First-principles data

HSE06+MBD-FI (on r2SCAN+D4's structures) gives S53W26 (Cm) (scheme: MBD-FI, parts: layers) an interlayer binding energy (HSE06+MBD-FI) of 14.6 meV/Å².
HSE06+MBD-FI (on r2SCAN+rVV10's structures) gives Bi2Sb2TeSe5 (P21/m) (scheme: MBD-FI, parts: layers) an interlayer binding energy (HSE06+MBD-FI) of 11.1 meV/Å².
HSE06+MBD-FI (on r2SCAN+rVV10's structures, with its gain from restacking) gives STl2 (P6_3/mmc) (scheme: MBD-FI, parts: layers) an interlayer binding energy (HSE06+MBD-FI) of 18.2 meV/Å².
HSE06+MBD-FI (on r2SCAN+rVV10's structures, with its gain from restacking) predicts that HfS2 (P6_3/mmc) (scheme: MBD-FI, parts: layers) has an interlayer binding energy (HSE06+MBD-FI) of 14.9 meV/Å².